At the r2SCAN meta-GGA level, La2RuCu [No. 38] shows a quadrupole coupling size (Cu) of 25.3 MHz and a highest NQR line (Cu) of 13.8 MHz.
At the r2SCAN+rVV10 level, Sr4MnAs4 [No. 137] shows a quadrupole coupling size (Mn) of 11.7 MHz, a highest NQR line (Mn) of 3.52 MHz, a field gradient Vzz (As) of 3.88 ×10²¹ V/m², a field gradient's asymmetry (As) of 0.31, a quadrupole coupling size (As) of 29.2 MHz and a highest NQR line (As) of 14.8 MHz.
At the r2SCAN meta-GGA level, Sc4InN2S [No. 187] shows a quadrupole coupling size (N) of 0.080 MHz, a highest NQR line (N) of 0.060 MHz, a field gradient Vzz (S) of 3.44 ×10²¹ V/m², a field gradient's asymmetry (S) of 0.00, a quadrupole coupling size (S) of 5.78 MHz and a highest NQR line (S) of 2.89 MHz.
According to r2SCAN meta-GGA, BaNi2Zn [No. 51] has a quadrupole coupling size (Zn) of 17.9 MHz and a highest NQR line (Zn) of 4.93 MHz.
According to r2SCAN meta-GGA, Ca3Co4Ge4 [No. 217] has a quadrupole coupling size (Co) of 5.93 MHz, a highest NQR line (Co) of 1.27 MHz, a field gradient Vzz (Ge) of -11.7 ×10²¹ V/m², a field gradient's asymmetry (Ge) of 0.00, a quadrupole coupling size (Ge) of 55.5 MHz and a highest NQR line (Ge) of 9.25 MHz.
According to r2SCAN+U, Cu3Cr4O12 [No. 204] has a quadrupole coupling size (Cr) of 14.9 MHz, a highest NQR line (Cr) of 8.27 MHz, a field gradient Vzz (O) of -10.4 ×10²¹ V/m², a field gradient's asymmetry (O) of 0.50, a quadrupole coupling size (O) of 6.44 MHz and a highest NQR line (O) of 1.85 MHz.
At the r2SCAN+rVV10 level, Ca2NiGa [No. 160] shows a quadrupole coupling size (Ga) of 40.0 MHz and a highest NQR line (Ga) of 20.0 MHz.
At the r2SCAN+rVV10 level, RbBiCl14 [P1] shows a quadrupole coupling size (Bi) of 175 MHz and a highest NQR line (Bi) of 28.6 MHz.
According to r2SCAN meta-GGA, CaCu4Al [Cmmm] has a quadrupole coupling size (Al) of 6.06 MHz and a highest NQR line (Al) of 1.81 MHz.
At the r2SCAN meta-GGA level, YRhIn [No. 62] shows a quadrupole coupling size (In) of 190 MHz and a highest NQR line (In) of 31.5 MHz.
At the r2SCAN meta-GGA level, SrO [No. 194] shows a quadrupole coupling size (O) of 0.439 MHz and a highest NQR line (O) of 0.132 MHz.
According to r2SCAN meta-GGA, RaSrGdBiO6 [No. 15] has a quadrupole coupling size (Bi) of 46.5 MHz and a highest NQR line (Bi) of 7.76 MHz.
At the r2SCAN+rVV10 level, CsRb2TlCl6 [No. 148] shows a quadrupole coupling size (Cl) of 25.4 MHz and a highest NQR line (Cl) of 12.7 MHz.
According to r2SCAN meta-GGA, MnNiAs6 [No. 12] has a quadrupole coupling size (Ni) of 6.46 MHz and a highest NQR line (Ni) of 3.26 MHz.
According to r2SCAN meta-GGA, EuAl2Ge2 [No. 164] has a quadrupole coupling size (Al) of 0.158 MHz, a highest NQR line (Al) of 0.047 MHz, a field gradient Vzz (Ge) of -0.62 ×10²¹ V/m², a field gradient's asymmetry (Ge) of 0.00, a quadrupole coupling size (Ge) of 2.96 MHz and a highest NQR line (Ge) of 0.494 MHz.
According to r2SCAN meta-GGA, Zr6O [P-31m] has a quadrupole coupling size (O) of 0.172 MHz and a highest NQR line (O) of 0.052 MHz.
According to r2SCAN meta-GGA, BaAu3Zn2 [Cmcm] has a quadrupole coupling size (Zn) of 6.00 MHz and a highest NQR line (Zn) of 1.79 MHz.
According to r2SCAN meta-GGA, ScZrRuGa [No. 99] has a quadrupole coupling size (Zr) of 2.10 MHz, a highest NQR line (Zr) of 0.631 MHz, a field gradient Vzz (Ru) of 2.75 ×10²¹ V/m², a field gradient's asymmetry (Ru) of 0.00, a quadrupole coupling size (Ru) of 30.6 MHz and a highest NQR line (Ru) of 9.18 MHz.
According to r2SCAN meta-GGA, VMoAl [Cmcm] has a quadrupole coupling size (Mo) of 2.22 MHz, a highest NQR line (Mo) of 0.593 MHz, a field gradient Vzz (Al) of -0.68 ×10²¹ V/m², a field gradient's asymmetry (Al) of 0.47, a quadrupole coupling size (Al) of 2.41 MHz and a highest NQR line (Al) of 0.695 MHz.
According to r2SCAN meta-GGA, HfCrSi [No. 189] has a quadrupole coupling size (Cr) of 7.35 MHz and a highest NQR line (Cr) of 3.73 MHz.
At the r2SCAN meta-GGA level, LaPdSi3 [No. 10] shows a quadrupole coupling size (Pd) of 77.3 MHz and a highest NQR line (Pd) of 22.8 MHz.
According to r2SCAN meta-GGA, tetragonal LaFeAsO has a quadrupole coupling size (O) of 0.596 MHz and a highest NQR line (O) of 0.169 MHz.
At the r2SCAN meta-GGA level, Ti2Pd2InSb [No. 122] shows a quadrupole coupling size (In) of 14.7 MHz, a highest NQR line (In) of 2.45 MHz, a field gradient Vzz (Sb) of 1.48 ×10²¹ V/m², a field gradient's asymmetry (Sb) of 0.00, a quadrupole coupling size (Sb) of 19.4 MHz and a highest NQR line (Sb) of 5.81 MHz.
According to r2SCAN meta-GGA, LaCoN3 [No. 2] has a quadrupole coupling size (Co) of 47.5 MHz and a highest NQR line (Co) of 9.23 MHz.
According to r2SCAN meta-GGA, SrPdSn2Si [No. 107] has a quadrupole coupling size (Pd) of 63.8 MHz, a highest NQR line (Pd) of 19.2 MHz, a field gradient Vzz (Sn) of 15.6 ×10²¹ V/m², a field gradient's asymmetry (Sn) of 0.60, a field gradient Vzz (Si) of -3.56 ×10²¹ V/m² and a field gradient's asymmetry (Si) of 0.00.
At the r2SCAN meta-GGA level, TaPd5Cu2 [No. 139] shows a quadrupole coupling size (Cu) of 2.76 MHz and a highest NQR line (Cu) of 1.38 MHz.
At the r2SCAN meta-GGA level, Nb2Au2Al [Cmmm] shows a quadrupole coupling size (Al) of 7.34 MHz and a highest NQR line (Al) of 2.20 MHz.
At the r2SCAN meta-GGA level, CoNi2Pd3 [No. 59] shows a quadrupole coupling size (Ni) of 6.40 MHz and a highest NQR line (Ni) of 3.22 MHz.
According to r2SCAN+rVV10, RbMgSbSe3 [P21/m] has a quadrupole coupling size (Mg) of 2.61 MHz, a highest NQR line (Mg) of 0.784 MHz, a field gradient Vzz (Sb) of -14.0 ×10²¹ V/m², a field gradient's asymmetry (Sb) of 0.03, a quadrupole coupling size (Sb) of 183 MHz and a highest NQR line (Sb) of 55.0 MHz.
According to r2SCAN meta-GGA, SrAg2ZnSn [No. 44] has a quadrupole coupling size (Zn) of 7.12 MHz, a highest NQR line (Zn) of 2.05 MHz, a field gradient Vzz (Sn) of -7.11 ×10²¹ V/m² and a field gradient's asymmetry (Sn) of 0.72.
At the r2SCAN+rVV10 level, (C6H8N2)(C6Br2F4) [P-1] shows a quadrupole coupling size (Br) of 645 MHz and a highest NQR line (Br) of 323 MHz.
At the r2SCAN meta-GGA level, MgZr2Au6 [No. 12] shows a quadrupole coupling size (Zr) of 12.6 MHz and a highest NQR line (Zr) of 3.52 MHz.